WMoS2Se2 (P-6m2) by PBE+D3(BJ) → m_e* 0.50 m₀
rutile GeO2, ε = +2% along [001], all other strain components zero by GGA-PBEsol → m_e* 0.21 m₀